First-principles data

When the gas-phase dissociation TiCl3 → TiCl2 + Cl is calculated with CCSD(T)//ωB97X-D3(BJ) (remark: not checked against measurements), the bond dissociation energy at 0 K is 4.56 eV. When the gas-phase dissociation GaCl(NMe3) → GaCl + NMe3 is calculated with ωB97M-V//ωB97X-D3(BJ) (remark: not checked against measurements), the bond dissociation energy at 0 K is 0.56 eV. We ran r2SCAN-D4//ωB97X-D3(BJ) on the removal of GeH3 from gaseous Sn(GeH3)Cl3 to leave SnCl3 (remark: not checked against measurements) and found that its bond dissociation energy at 0 K is 2.47 eV. When the gas-phase dissociation Te(vinyl)2 → Te(vinyl) + C2H3 is calculated with CCSD(T)//ωB97X-D3(BJ) (remark: not checked against measurements), the bond dissociation energy at 0 K is 2.60 eV. We ran r2SCAN-D4//ωB97X-D3(BJ) on the gas-phase dissociation SnF4(thf) → SnF4 + THF (thf: tetrahydrofuran) (remark: not checked against measurements) and found that its bond dissociation energy at 0 K is 1.10 eV. When the dissociation of YBr2(NH2) into YBr(NH2) and Br in the gas phase is calculated with B2GP-PLYP-D3(BJ)//ωB97X-D3(BJ) (remark: not checked against measurements), the bond dissociation energy at 0 K is 4.73 eV. We ran r2SCAN-D4//ωB97X-D3(BJ) on the gas-phase dissociation Hf(NMe2)2(NEtMe) → Hf(NMe2)(NEtMe) + NMe2 (remark: not checked against measurements) and found that its bond dissociation energy at 0 K is 4.05 eV. When the gas-phase dissociation Ir(Me-amd)(cod) → Ir(Me-amd) + cod (Me-amd: N,N'-dimethylacetamidinato, cod: 1,5-cyclooctadiene) is calculated with PBE0-D3(BJ)//ωB97X-D3(BJ) (remark: not checked against measurements), the bond dissociation energy at 0 K is 5.10 eV. When the removal of NH2 from gaseous ReO3(NH2) to leave ReO3 is calculated with r2SCAN-D4//ωB97X-D3(BJ) (remark: not checked against measurements), the bond dissociation energy at 0 K is 4.04 eV. When the dissociation of MoSF3 into MoSF2 and F in the gas phase is calculated with ωB97M-V//ωB97X-D3(BJ) (remark: not checked against measurements), the bond dissociation energy at 0 K is 4.57 eV. When the gas-phase dissociation WPhF5 → WPhF4 + F is calculated with r2SCAN-D4//ωB97X-D3(BJ) (remark: not checked against measurements), the bond dissociation energy at 0 K is 4.45 eV. When the gas-phase dissociation Si(SiMe3)F2 → SiF2 + SiMe3 is calculated with ωB97M-V//ωB97X-D3(BJ) (remark: not checked against measurements), the bond dissociation energy at 0 K is 1.27 eV. When the gas-phase dissociation AlMe3(PH3) → AlMe2(PH3) + CH3 is calculated with CCSD(T)//ωB97X-D3(BJ) (remark: not checked against measurements), the bond dissociation energy at 0 K is 3.55 eV. When the gas-phase dissociation C6HF5 → C6HF4 (SMILES Fc1[c]cc(F)c(F)c1F) + F (parent molecule: pentafluorobenzene) is calculated with B2GP-PLYP-D3(BJ)//ωB97X-D3(BJ) (remark: not checked against measurements), the bond dissociation energy at 0 K is 5.28 eV. We ran PBE0-D3(BJ)//ωB97X-D3(BJ) on the gas-phase dissociation MoCp2(OMe)2 → MoCp2(OMe) + OCH3 (remark: not checked against measurements) and found that its bond dissociation energy at 0 K is 2.20 eV. We ran PBE0-D3(BJ)//ωB97X-D3(BJ) on the gas-phase dissociation MoCp2(NH2)2 → MoCp(NH2)2 + Cp (remark: not checked against measurements; a ground state's spin is unsure) and found that its bond dissociation energy at 0 K is 2.25 eV.